Simulation summary

1. tetragonal P42/nmc Hf0.5Zr0.5O2 with Sr substituting 3.12% of the cation sites and charge-compensating vacancies on 1.56% of the O sites, epitaxial constraint: polar phase (111), biaxial strain +3%, orientation of lowest energy for this phase, 1 SQS, Zr16Hf15SrO63: LDA (remark: not checked against measurements; the tetragonal cell is distorted, and is tetragonal only on average) shortest lattice parameter of the pseudocubic cell 5.082 Å, intermediate pseudocubic lattice parameter 5.107 Å, longest pseudocubic axis 5.173 Å
2. monoclinic ZrO2, space group P21/c, with Lu on 6.25% and Nb on 6.25% of cation sites, 0 GPa, Zr28Lu2Nb2O64 quasirandom supercell, single configuration: HSE (remark: not checked against measurements) shortest lattice parameter of the pseudocubic cell 5.149 Å, intermediate pseudocubic lattice parameter 5.196 Å, longest pseudocubic axis 5.326 Å
3. tetragonal polymorph of Hf0.5Zr0.5O2 (P42/nmc) with silicon replacing 6.25% of the host cations, epitaxial constraint: polar phase (111), biaxial strain -3%, orientation of lowest energy for this phase, 1 SQS, Hf15Zr15Si2O64: GGA-PBEsol (remark: not checked against measurements; the tetragonal cell is distorted, and is tetragonal only on average) shortest lattice parameter of the pseudocubic cell 5.040 Å, intermediate pseudocubic lattice parameter 5.091 Å, longest pseudocubic axis 5.221 Å
4. non-polar Pbcn phase of Hf0.5Zr0.5O2 with 6.25% of the cations replaced by Ce, epitaxial constraint: polar phase (001), biaxial strain -2%, orientation of lowest energy for this phase, 1 SQS, Hf15Zr15Ce2O64: r²SCAN (remark: not checked against measurements) shortest lattice parameter of the pseudocubic cell 4.977 Å, intermediate pseudocubic lattice parameter 5.180 Å, longest pseudocubic axis 5.753 Å
5. Hf0.5Zr0.5O2 (polar orthorhombic Pca2₁) doped with Y on 6.25% of the cation sublattice and charge-balanced by vacancies on 1.56% of O sites, epitaxial constraint: polar phase (111), biaxial strain -2%, orientation of lowest energy for this phase, 1 SQS, Hf15Zr15Y2O63: r2SCAN+rVV10 (remark: not checked against measurements) shortest lattice parameter of the pseudocubic cell 5.034 Å, intermediate pseudocubic lattice parameter 5.062 Å, longest pseudocubic axis 5.211 Å
6. t-phase (P42/nmc) HfO2 with an uncompensated O-vacancy concentration of 1.56% of O sites, epitaxially constrained to the polar phase's 0% biaxially strained (001) plane, in its own most stable orientation, Hf32O63 cell: LDA (remark: not checked against measurements) shortest lattice parameter of the pseudocubic cell 4.976 Å, intermediate pseudocubic lattice parameter 4.994 Å, longest pseudocubic axis 5.181 Å
7. polar orthorhombic ZrO2 with Ce substituting for 6.25% of the cations, epitaxial constraint: polar phase (111), biaxial strain -1%, orientation of lowest energy for this phase, 1 SQS, Zr30Ce2O64: r²SCAN (remark: not checked against measurements) shortest lattice parameter of the pseudocubic cell 5.085 Å, intermediate pseudocubic lattice parameter 5.114 Å, longest pseudocubic axis 5.277 Å
8. orthorhombic antipolar Hf0.5Zr0.5O2 (space group No. 61, Pbca) containing gadolinium on 6.25% of its cation sites and charge-balancing oxygen vacancies on 1.56% of its O sites, epitaxial constraint: polar phase (111), biaxial strain 0%, orientation of lowest energy for this phase, 1 SQS, Hf15Zr15Gd2O63: GGA-PBEsol (remark: not checked against measurements) shortest lattice parameter of the pseudocubic cell 5.032 Å, intermediate pseudocubic lattice parameter 5.090 Å, longest pseudocubic axis 5.250 Å
9. HfO2 with the monoclinic P21/c crystal structure, in-plane cell vectors of the polar phase's (001) plane scaled by -1% biaxial strain, own orientation of lowest energy: r²SCAN (remark: not checked against measurements) shortest lattice parameter of the pseudocubic cell 4.980 Å, intermediate pseudocubic lattice parameter 5.194 Å, longest pseudocubic axis 5.317 Å
10. tetragonal (P42/nmc) Hf0.5Zr0.5O2 with Sn on 6.25% of the cation sites and uncompensated vacancies on 3.12% of the O sites, stress-free, one quasi-random Hf15Zr15Sn2O62 cell: HSE (remark: not checked against measurements; the tetragonal cell is distorted, and is tetragonal only on average) shortest lattice parameter of the pseudocubic cell 5.080 Å, intermediate pseudocubic lattice parameter 5.092 Å, longest pseudocubic axis 5.215 Å
11. ZrO2 with the monoclinic P21/c crystal structure, in-plane cell vectors of the polar phase's (011) plane scaled by -2% biaxial strain, own orientation of lowest energy: LDA (remark: not checked against measurements) shortest lattice parameter of the pseudocubic cell 5.109 Å, intermediate pseudocubic lattice parameter 5.115 Å, longest pseudocubic axis 5.348 Å
12. tetragonal P42/nmc HfO2 with Er substituting 6.25% of the cation sites and charge-compensating vacancies on 1.56% of the O sites, epitaxial constraint: polar phase (111), biaxial strain +2%, orientation of lowest energy for this phase, 1 SQS, Hf30Er2O63: r2SCAN+rVV10 (remark: not checked against measurements; the tetragonal cell is distorted, and is tetragonal only on average) shortest lattice parameter of the pseudocubic cell 5.090 Å, intermediate pseudocubic lattice parameter 5.103 Å, longest pseudocubic axis 5.201 Å
13. tetragonal P42/nmc Hf0.5Zr0.5O2 with Sc substituting 6.25% of the cation sites and charge-compensating vacancies on 1.56% of the O sites, epitaxial constraint: polar phase (111), biaxial strain 0%, orientation of lowest energy for this phase, 1 SQS, Hf15Zr15Sc2O63: r2SCAN+rVV10 (remark: not checked against measurements) shortest lattice parameter of the pseudocubic cell 5.061 Å, intermediate pseudocubic lattice parameter 5.062 Å, longest pseudocubic axis 5.176 Å
14. tetragonal P42/nmc ZrO2 with Sr substituting 3.12% of the cation sites and charge-compensating vacancies on 1.56% of the O sites, epitaxial constraint: polar phase (111), biaxial strain +1%, orientation of lowest energy for this phase, 1 SQS, Zr31SrO63: LDA (remark: not checked against measurements) shortest lattice parameter of the pseudocubic cell 5.069 Å, intermediate pseudocubic lattice parameter 5.073 Å, longest pseudocubic axis 5.150 Å
15. aluminum-doped monoclinic HfO2 (P21/c) with a dopant cation fraction of 6.25%, compensating oxygen vacancies at a site fraction of 1.56% and the dopants filling neighboring cation planes one by one along the polar phase's c direction, Hf30Al2O63 periodic cell, no epitaxial constraint, relaxed lattice: LDA (remark: not checked against measurements) shortest lattice parameter of the pseudocubic cell 5.036 Å, intermediate pseudocubic lattice parameter 5.110 Å, longest pseudocubic axis 5.209 Å
16. tetragonal P42/nmc Hf0.5Zr0.5O2 with Mn substituting 6.25% of the cation sites and charge-compensating vacancies on 3.12% of the O sites, 0 GPa, Hf15Zr15Mn2O62 quasirandom supercell, single configuration: GGA-PBEsol (remark: not checked against measurements) shortest lattice parameter of the pseudocubic cell 5.064 Å, intermediate pseudocubic lattice parameter 5.066 Å, longest pseudocubic axis 5.146 Å
17. polar orthorhombic Hf0.5Zr0.5O2 with Ge substituting for 6.25% of the cations, epitaxial constraint: polar phase (001), biaxial strain 0%, orientation of lowest energy for this phase, 1 SQS, Hf15Zr15Ge2O64: r²SCAN (remark: not checked against measurements) shortest lattice parameter of the pseudocubic cell 5.028 Å, intermediate pseudocubic lattice parameter 5.065 Å, longest pseudocubic axis 5.302 Å
18. tetragonal P42/nmc Hf0.5Zr0.5O2 with Ga substituting 6.25% of the cation sites and charge-compensating vacancies on 1.56% of the O sites, epitaxial constraint: polar phase (001), biaxial strain -2%, orientation of lowest energy for this phase, 1 SQS, Hf15Zr15Ga2O63: GGA-PBEsol (remark: not checked against measurements; the tetragonal cell is distorted, and is tetragonal only on average) shortest lattice parameter of the pseudocubic cell 4.923 Å, intermediate pseudocubic lattice parameter 5.131 Å, longest pseudocubic axis 5.205 Å
19. tetragonal (P42/nmc) ZrO2 co-doped with La on 6.25% and Ga on 6.25% of the cation sites, with compensating vacancies on 3.12% of the O sites, 0 GPa, Zr28La2Ga2O62 quasirandom supercell, single configuration: LDA (remark: not checked against measurements) shortest lattice parameter of the pseudocubic cell 5.065 Å, intermediate pseudocubic lattice parameter 5.107 Å, longest pseudocubic axis 5.108 Å
20. monoclinic Hf0.5Zr0.5O2, space group P21/c, with La on 6.25% and Ta on 6.25% of cation sites, 0 GPa, Hf14Zr14La2Ta2O64 quasirandom supercell, single configuration: LDA (remark: not checked against measurements) shortest lattice parameter of the pseudocubic cell 5.100 Å, intermediate pseudocubic lattice parameter 5.192 Å, longest pseudocubic axis 5.243 Å
21. o-Hf0.5Zr0.5O2 (Pbcn), epitaxial constraint: polar phase (001), biaxial strain 0%, orientation of lowest energy for this phase, 1 SQS, Hf16Zr16O64: r²SCAN (remark: not checked against measurements) shortest lattice parameter of the pseudocubic cell 5.051 Å, intermediate pseudocubic lattice parameter 5.267 Å, longest pseudocubic axis 5.642 Å
22. monoclinic (P21/c) HfO2 with Gd on 6.25% of the cation sites, Ti on 3.12% of the cation sites and compensating vacancies on 1.56% of the O sites, stress-free, one quasi-random Hf29Gd2TiO63 cell: HSE (remark: not checked against measurements) shortest lattice parameter of the pseudocubic cell 5.157 Å, intermediate pseudocubic lattice parameter 5.189 Å, longest pseudocubic axis 5.311 Å
23. antipolar orthorhombic (Pbca) Hf0.5Zr0.5O2 with Co on 3.12% of the cation sites and compensating vacancies on 1.56% of the O sites, stress-free, one quasi-random Zr16Hf15CoO63 cell: GGA-PBEsol (remark: not checked against measurements) shortest lattice parameter of the pseudocubic cell 5.003 Å, intermediate pseudocubic lattice parameter 5.067 Å, longest pseudocubic axis 5.227 Å
24. tetragonal P42/nmc HfO2 with Al substituting 12.5% of the cation sites and charge-compensating vacancies on 3.12% of the O sites, epitaxial constraint: polar phase (111), biaxial strain +2%, orientation of lowest energy for this phase, 1 SQS, Hf28Al4O62: LDA (remark: not checked against measurements; the tetragonal cell is distorted, and is tetragonal only on average) shortest lattice parameter of the pseudocubic cell 5.011 Å, intermediate pseudocubic lattice parameter 5.017 Å, longest pseudocubic axis 5.168 Å